## ScTi2N3 (P-3m1, trigonal)
hybrid DFT (HSE06) results
calculated band gap: 0.00 eV

## Cu2HgAl2S5 (Cm, monoclinic), Cm ordered phase, 53% dissimilar pairs
DFT (r2SCAN) results
remark: doubtful: so small a gap may close between the k-points
calculated band gap: 0.06 eV

## Cs3TcO4 (I-42m, tetragonal)
DFT-PBEsol results
calculated band gap: 0.85 eV

## Y4Hf3 (I4/mmm)
optB88-vdW results
calculated band gap: 0.00 eV